With r2SCAN, we obtain for a Ga atom (neighbours O at 1.85, 1.87, 1.89 and 2.06 Å; nearest metal Ga at 2.61 Å; 5.06 Å from the defect) at an O vacancy holding one H (charge 0; as H on metal; the missing O was bonded to 3 Ga; nearest metals Ga at 1.5 Å, Ga at 2.0 Å, Ga at 3.0 Å, Ga at 3.2 Å and Ga at 3.3 Å) in a-Ga2O3 (remark: not checked against measurements; a learned potential made the glass; this method's Ga and In couplings were 30 to 70% too small in two measured radicals; the isotropic part lacks core polarization; this form is never the stable one in HSE06) an isotropic ⁶⁹Ga hyperfine coupling of 1059 MHz, a principal ⁶⁹Ga hyperfine value (smallest in size) of 1020 MHz, a principal ⁶⁹Ga hyperfine value (middle in size) of 1024 MHz and a principal ⁶⁹Ga hyperfine value (largest in size) of 1132 MHz.